monoclinic C6H10F6N2Si (P2/c) by HSE06 -> calculated band gap 5.45 eV
monoclinic Cs2MnRhS4 (C2/c) by r2SCAN+rVV10 -> nearest neighbours (Mn–S) 2.21 Å, nearest neighbours (Rh–S) 2.26 Å, nearest neighbours (Cs–S) 3.43 Å
tetragonal Al2CS (I-42d) by r²SCAN -> bulk over shear modulus 1.62, longitudinal sound speed 9.08 km/s, transverse sound speed 5.28 km/s, mean sound speed 5.86 km/s, Debye temperature 704 K, minimum lattice thermal conductivity 1.8 W/(m K)
monoclinic Ba3Pd4Zn2 (C2/m) by r²SCAN -> nearest neighbours (Pd–Zn) 2.53 Å, nearest neighbours (Ba–Pd) 3.15 Å
tetragonal LaNiRhGe2 (P4/nmm) by r²SCAN -> colour CIELAB (L*) 77, colour CIELAB (a*) -3, colour CIELAB (b*) 6, colour CIELAB (C*) 7
hexagonal EuSnSi3O9 (P-6c2), 119Sn Mössbauer parameters by r²SCAN -> isomer shift against CaSnO3 or SnO2 (Sn) -0.13 mm/s, quadrupole splitting (Sn) 0.00 mm/s, field gradient Vzz (Sn) -0.031 ×10²¹ V/m², field gradient's asymmetry (Sn) 0.00
tetragonal Y3AgAu2 (P4/mmm) by r²SCAN -> interband ε2 (0.5 eV) 54, interband ε2 (0.75 eV) 49, interband ε2 (1 eV) 26, interband ε2 (1.25 eV) 11, interband ε2 (1.5 eV) 6.1, interband ε2 (2 eV) 5.2
monoclinic Nb4V2Ge3C3 (C2/c) by r²SCAN -> states at the Fermi level 0.44 per eV per atom
triclinic SrAg2ZrCl8 (P-1) by r2SCAN+rVV10 -> hole mass (at 11° from c) 3.0 m_e, hole mass (at 28° from [1−10]) 5.7 m_e, hole mass (at 20° from [110]) 30 m_e
Y2Ni5Si3 (Ibam) by r²SCAN -> mean Bader basin volume (Y) 14.2 Å³, mean Bader basin volume (Ni) 14.7 Å³, mean Bader basin volume (Si) 14.8 Å³
tetragonal LaRhPdIn2 (P4/nmm) by r²SCAN -> mean Bader charge (La) 1.61 e, mean Bader charge (Rh) -0.91 e, mean Bader charge (Pd) -1.10 e, mean Bader charge (In) 0.20 e
TlSbCl6 (C2/c) by r2SCAN+rVV10 -> electron mass (at 10° from [101]) 2.4 m_e, electron mass (at 10° from [10−1]) 7.1 m_e, electron mass (along b) 8.6 m_e
orthorhombic LaYAl3 (Cmcm) by r²SCAN -> unscreened plasma energy of free electrons 2.56 eV, least unscreened plasma energy over polarisations 1.81 eV, lowest plasmon 12.62 eV, sunlight absorbed by an opaque piece 48 %, daylight through a 10 nm film 31 %, width of hyperbolic range 0.00 eV
rhombohedral Cs2Pa3UO12 (R-3m) by r²SCAN -> magnetisation 0.031 T, spin polarisation at Fermi level -71 %
monoclinic C7H8KNO3 (P21/c) by r2SCAN+rVV10 -> field gradient Vzz (K) 1.65 ×10²¹ V/m², field gradient's asymmetry (K) 0.53, quadrupole coupling size (K) 2.41 MHz, highest NQR line (K) 1.26 MHz, field gradient Vzz (N) -7.87 ×10²¹ V/m², field gradient's asymmetry (N) 0.31
tetragonal Y4RuRh2 (I4/mmm) by r²SCAN -> permittivity at 633 nm (ε1) -1.5, permittivity at 633 nm (ε2) 12
orthorhombic Ti2MoC3 (Pnma) by r²SCAN -> wavelength (dip in reflectance) 570 nm, reflectance (dip in reflectance) 40 %
rhombohedral Ca4Zn3Ga (R-3m) by r²SCAN -> mean interband ε2 from 800 to 2500 nm 11
tetragonal Sr2Bi (I4/mmm) by r2SCAN+rVV10 -> plasma frequency 0.96 eV, rms Fermi velocity 2.20 ×10⁵ m/s, resistivity times mean free path 128 ×10⁻¹⁶ Ω m², lowest plasma frequency 0.42 eV, highest plasma frequency 1.14 eV, resistivity times mean free path along best axis 94.1 ×10⁻¹⁶ Ω m²
orthorhombic W3Rh3Pt2 (Pmmm) by r²SCAN -> resistivity times mean free path along worst axis 18.7 ×10⁻¹⁶ Ω m²
orthorhombic YbPtIn4 (Cmcm) by r²SCAN -> width of hyperbolic range 0.00 eV, mean interband ε2 from 800 to 2500 nm 45
cubic Sc6Sn2O (Fm-3m) by r²SCAN -> states at the Fermi level per eV per atom of its element (Sc 3d) 0.66, states at the Fermi level per eV per atom of its element (Sn 5s) 0.008, states at the Fermi level per eV per atom of its element (Sn 5p) 0.14, states at the Fermi level per eV per atom of its element (O 2p) 0.062
triclinic SiH3Te (P-1) by r2SCAN+rVV10 -> calculated least direct gap 0.36 eV, calculated band gap with spin-orbit coupling 0.33 eV
BaErCuS3 (Cmcm) by r²SCAN -> electrons per atom (filled shells, Ba 5p) 6.0, band centre from the valence band top (filled shells, Ba 5p) -12.87 eV, electrons per atom (filled shells, Er 5d) 2.0, electrons per atom (filled shells, Cu 3d) 9.7, band centre from the valence band top (filled shells, Cu 3d) -1.81 eV, electrons per atom (filled shells, S 3p) 5.0